DFT results

PBEsol on HSE06 geometries run on monoclinic HfO2 (space group P21/c), complex of Al at the Hf position and a H interstitial defect, charge -1, spin 1/2, about C1 symmetry, nucleus: Hf with 7 O at 2.05 to 2.36 Å and 1 H at 2.56 Å, with the most spin (remark: hardly checked against measurements for such a metal; this charge is never the stable one; the orbital term is left out, and may be large; the isotropic part lacks core polarization) finished: ¹⁷⁷Hf Fermi contact hyperfine interaction = 0.48 MHz, ¹⁷⁷Hf anisotropic hyperfine parameter b (A∥ = a + 2b) = 6.00 MHz
r²SCAN+rVV10 run on amorphous Si3N4 slab terminated by NH2 (4.3 nm⁻²) and NH (4.3 nm⁻²), O atom (in a molecule with no bond to the surface; bonded to H and C; donating an H bond to N) of intact adsorbed HCOOH, coverage 0.86 per nm² (remark: one small patch, and a learned potential made the glass; the surface is metastable, as it has a lower form) finished: interatomic distance between bonded O and H atoms = 1.06 Å, interatomic distance between bonded O and C atoms = 1.30 Å, hydrogen-bond distance from the donated H to the N acceptor = 1.51 Å, height h above the top non-H atom of the adsorbate-free slab = 0.1 Å
HSE06 on r²SCAN+rVV10 geometries run on ZB GaN containing 12.5% zinc and 12.5% hafnium (cation basis), stress-free, one quasi-random Ga36Zn6Hf6N48 cell (remark: not checked against measurements) finished: energy referenced to the wurtzite polymorph = 8.8 meV per formula unit
HSE06 on r²SCAN geometries run on amorphous 2:1:1 indium-gallium-zinc oxide, H atom (neighbours In at 1.81 Å (which has 5 O), In at 2.11 Å (4 O); nearest O at 2.63 and 2.69 Å) at an O vacancy holding one H (charge 0; as H on metal; the missing O was bonded to 3 In and 1 Ga; nearest metals In at 1.8 Å, In at 2.4 Å, Ga at 2.5 Å, In at 3.5 Å and In at 3.6 Å) (remark: a learned potential made the glass; this form is never the stable one in HSE06) finished: spin-up minus spin-down s-electron count in the atomic PAW sphere = 0.003 electrons
r²SCAN+rVV10 run on monoclinic HfO2 in P21/c symmetry with an Si fraction of 6.25% on the cation sites, dopants occupying neighbouring cation planes in turn, the planes normal to c of the polar phase, stress-free, Hf30Si2O64 cell (remark: not checked against measurements) finished: Hill-averaged bulk modulus = 201 GPa, shear modulus G (VRH) = 91 GPa
transition-state theory on rev-vdW-DF2//r²SCAN+rVV10 run on pristine Ru(0001), (cyclopentadienyl)tris(dimethylamido)hafnium adsorbed on a full inhibitor layer of N,N-dimethylaniline (bound by PhNMe2 → C8H10N* + ½ H2; 1.9 per nm²), 1.57 nm² cell, gas at 10 Pa (remark: not checked against measurements; with estimated vibrations) finished: log10(equilibrium coverage) of the molecularly adsorbed species at 250 °C, as a fraction of sites and with reactions neglected = -9.7
r2SCAN meta-GGA run on amorphous In-Ga-Zn oxide (In:Ga:Zn = 4:1:1), O atom (bonded to 1 In, 1 Ga and 2 Zn; 2.77 Å from the defect) at an O vacancy holding one H (charge -1; as H on metal; the missing O was bonded to 3 In and 1 Zn; nearest metals Ga at 1.7 Å, In at 1.7 Å, In at 2.5 Å, In at 2.9 Å and Zn at 3.2 Å) (remark: not checked against measurements; a learned potential made the glass; metals trap two of the electrons, and in HSE06 such forms are almost never as stable as charge +1; without the cell's charged background, about 0.2 eV higher per unit of positive charge; with the core hole its sign may differ) finished: O 1s binding energy shift in the initial-state approximation, relative to the O mean in the pristine film = -0.17 eV, ΔE_B(O 1s, initial state) with respect to the same site in the defect-free cell = -0.06 eV
rev-vdW-DF2 run on SiClF adsorbed on Si-terminated TiSi2(111) (Strukturbericht C54) (remark: this method missed its lab check) finished: formation energy referenced to gas-phase HF, SiH4, HCl and H2 = -2.45 eV